We ran r2SCAN on the Σ73 (11 -3 4)[11-2] symmetric tilt grain boundary in bcc W and found that its min. W-W interatomic distance, d_min is 2.56 Å.